Simulation summary

We ran r2SCAN on CdIn2Se4 (space group P-42m) and found that its lattice constant a is 5.836 Å, its lattice constant c is 6.031 Å, its density is 5.319 g/cm³, its mean distance to the nearest neighbour is 2.619 Å, its shortest distance from Cd to its first shell of neighbours is 2.661 Å and its longest distance from Cd to its first shell of neighbours is 2.661 Å. In experiments on it, a = 5.823 Å (298 K, a = c) and the density is 5.54 g/cm³ (direct experimental density, not x-ray). When AuCoCu₂Sn₄ (space group No. 10) is calculated with PBEsol, the lattice constant a is 5.176 Å, the lattice constant b is 4.089 Å, the lattice constant c is 7.093 Å, the density is 9.490 g/cm³, the mean distance to the nearest neighbour is 2.609 Å and the β of the conventional cell is 90.47 °. When γ′-Ni3Al (space group Pm-3m) (at 16 GPa) is calculated with PBEsol, the lattice constant a is 3.440 Å, the density is 8.281 g/cm³, the mean distance to the nearest neighbour is 2.433 Å, the shortest distance from Ni to its first shell of neighbours is 2.433 Å, the longest distance from Ni to its first shell of neighbours is 2.433 Å and the change in volume is -6.550 %. Experiment gives Ni3Al (L1_2 (γ'), Pm-3m) at ambient pressure a = 3.57 Å (298 K, stoichiometric). Experiment gives Ni3Al (Pm-3m) at ambient pressure a density of 7.5 g/cm³. When Al₂Ga₂InN₆Sc (space group No. 8) (-0.5% biaxial strain in the (100) plane) is calculated with r2SCAN, the lattice constant a is 11.98 Å, the lattice constant b is 3.254 Å, the lattice constant c is 7.732 Å, the density is 4.975 g/cm³, the mean distance to the nearest neighbour is 1.942 Å and the shortest distance from Ga to its first shell of neighbours is 1.909 Å. We ran rVV10 on boron monophosphide (space group No. 194) and found that its lattice constant a is 3.223 Å, its lattice constant c is 7.373 Å, its density is 2.092 g/cm³ and its mean distance to the nearest neighbour is 1.861 Å. Experimentally, BP (cubic, F-43m) has a density of 2.9 g/cm³ (298 K). We ran PBE on O₈SiTiZr₂ (space group No. 65) and found that its lattice constant a is 6.559 Å, its lattice constant b is 6.651 Å, its lattice constant c is 6.147 Å, its density is 4.785 g/cm³ and its mean distance to the nearest neighbour is 1.904 Å. When MoS₂SnTe₂ (space group No. 187) is calculated with rev-vdW-DF2, the lattice constant a is 3.582 Å, the lattice constant c is 12.75 Å, the density is 6.256 g/cm³, the mean distance to the nearest neighbour is 2.687 Å, the shortest distance from Mo to its first shell of neighbours is 2.739 Å and the longest distance from Mo to its first shell of neighbours is 2.739 Å. We ran PBE on Al₁₂Pd₁₂PtV (space group No. 148) and found that its lattice constant a is 15.77 Å and its lattice constant c is 5.355 Å. When Pb2TiNbO6 (space group P4/mmm) (at 10 GPa) is calculated with PBEsol, the lattice constant a is 3.923 Å, the lattice constant c is 7.834 Å, the density is 8.971 g/cm³, the mean distance to the nearest neighbour is 2.097 Å, the shortest distance from O to its first shell of neighbours is 1.936 Å and the longest distance from O to its first shell of neighbours is 1.981 Å. When HfPd₅ (space group No. 216) is calculated with PBE, the lattice constant a is 7.338 Å, the density is 11.95 g/cm³, the mean distance to the nearest neighbour is 2.740 Å, the shortest distance from Hf to its first shell of neighbours is 3.043 Å and the longest distance from Hf to its first shell of neighbours is 3.177 Å. We ran PBEsol on CoCr₂FeO₆ (space group No. 146) (+1% biaxial strain in the (11-20) plane) and found that its lattice constant a is 4.923 Å, its lattice constant c is 13.59 Å, its density is 5.552 g/cm³, its mean distance to the nearest neighbour is 1.917 Å, its shortest distance from Co to its first shell of neighbours is 1.945 Å and its longest distance from Co to its first shell of neighbours is 2.017 Å. When CdFeNbO₅ (space group No. 15) is calculated with PBE+U, the lattice constant a is 6.589 Å, the lattice constant b is 9.577 Å, the lattice constant c is 7.590 Å and the β of the conventional cell is 113.9 °. We ran PBE on C₂NbZr (space group No. 166) and found that its lattice constant a is 3.235 Å, its lattice constant c is 15.92 Å, its density is 7.186 g/cm³, its mean distance to the nearest neighbour is 2.274 Å, its shortest distance from C to its first shell of neighbours is 2.256 Å and its longest distance from C to its first shell of neighbours is 2.327 Å. When Ta2V3Si (space group P63/mmc) is calculated with PBE, the lattice constant a is 4.945 Å and the lattice constant c is 8.371 Å. We ran PBEsol on BaO₆SrZr₂ (space group No. 225) and found that its lattice constant a is 8.317 Å, its density is 5.811 g/cm³, its mean distance to the nearest neighbour is 2.252 Å, its shortest distance from Sr to its first shell of neighbours is 2.941 Å and its longest distance from Sr to its first shell of neighbours is 2.941 Å. We ran PBEsol on C₂SiTi (space group No. 156) and found that its lattice constant a is 3.241 Å, its lattice constant c is 5.056 Å, its density is 3.609 g/cm³ and its mean distance to the nearest neighbour is 1.913 Å.